- TiHfNiFeO6 (No. 146): PBEsol (remark: doubtful) N(E) within ~0.4 eV of EF 0.392 states/eV per atom, spin polarization near EF -99.93 %
- NiFeB2 (No. 38): PBE N(E) within ~0.4 eV of EF 0.446 states/eV per atom, spin polarization near EF -6.86 %, largest local magnetic moment (spin contribution) 1.162 μB
- Mo3NbC2N2 (No. 156), point defect S_N (next to 3 Mo and 3 Nb), biaxial ε∥ = +1.2% on (0001), doping level 1/8: LDA N(E) within ~0.4 eV of EF 0.304 states/eV per atom
- Ru2Cl3Br3 (Amm2, #38), neutral antisite Ru on the Cl sublattice (site 1 of 2), 32-site supercell: LDA N(E) within ~0.4 eV of EF 0.720 states/eV per atom
- Ga3Pt2 (No. 164), point defect Cd_Ga (6-fold site), with 11.1% cadmium: r2SCAN N(E) within ~0.4 eV of EF 0.230 states/eV per atom
- NiTiSi2 (No. 31): rSCAN N(E) within ~0.4 eV of EF 0.363 states/eV per atom
- MoTaN2 (No. 156): PBE N(E) within ~0.4 eV of EF 0.331 states/eV per atom
- Ti2ZrHfN4 (No. 65), point defect Pb_Hf, 1/4 substitution: PBE N(E) within ~0.4 eV of EF 0.414 states/eV per atom
- Hf6O (P-31c): r2SCAN N(E) within ~0.4 eV of EF 0.507 states/eV per atom
- NbYSe4 (No. 187), point defect Nb_Y[0], 24-atom supercell: PBE+D3(BJ) (remark: doubtful) N(E) within ~0.4 eV of EF 0.687 states/eV per atom
- MoW3S4Te4 (No. 6), point defect H_i[0], 24-atom supercell: r2SCAN+D3(BJ) N(E) within ~0.4 eV of EF 0.258 states/eV per atom
- NaCl-type ScP, point defect O_i[0], 32-atom supercell: PBEsol N(E) within ~0.4 eV of EF 0.150 states/eV per atom
- orthorhombic RuB2, point defect Co_Ru, 1/16 substitution: optB88-vdW N(E) within ~0.4 eV of EF 0.269 states/eV per atom
- Sr2TiNbO6 (I4/m): SCAN N(E) within ~0.4 eV of EF 0.214 states/eV per atom
- Mo3CrTi2N6 (No. 162): AM05 N(E) within ~0.4 eV of EF 0.389 states/eV per atom
- Be2Cu (Fd-3m): LDA N(E) within ~0.4 eV of EF 0.186 states/eV per atom